First-principles data

| compound | case | theory | remark | result |
|---|---|---|---|---|
| gas-phase dissociative ionization e⁻ + AlCl3(NMe3) → AlCl2(NMe3) + Cl⁺ + 2 e⁻ | - | PBE0-D3(BJ)//ωB97X-D3(BJ) | not checked against measurements | reaction threshold energy from thermochemistry at 0 K 18.24 eV |
| Cl substituting for Si at the Σ5 (210)[001] symmetric tilt grain boundary in fluorite NiSi2 | one solute atom per 1.30 nm² | r²SCAN | not checked against measurements; the cut leaves faces that lie above the crystal's plain ones | change in ideal work of separation per segregant atom, Rice-Wang thermodynamic model, segregant remaining at its as-fractured site (negative if embrittling) -1.66 eV; Δ(2γ_int), solute left at its as-cleaved site -0.20 J/m2; ΔE_seg,surf vs substitutional site in bulk NiSi2, as-cleaved solute position, negative if bound -3.68 eV |
| adsorbate-free m-HfO2(001) | etch step NF3(g) → F (on 2 Hf) + NF2 (on 1 Hf) (NF3 breaking its N-F bond), surface unit cell of 1.06 nm² | r²SCAN+rVV10 | the surface is metastable, as it has a lower form | r(F-N) at the TS, bond broken 1.82 angstrom; ν_imag of the transition state (lower bound) 414 1/cm |
| amorphous multicomponent oxide with In, Ga and Zn cations in a mole ratio of 2:1:1 | O atom (of those within 4 Å) whose 1s level changes most at an O vacancy (charge 0) | LAK ΔSCF on r²SCAN geometries | not checked against measurements; a learned potential made the glass; some sites may ionize in a larger cell; some sites include a lasting rearrangement of the glass | chemical shift of the O 1s binding energy with respect to its average in the defect-free film, averaged over the 4 O atoms bound to 2 In and 1 Zn -0.50 eV |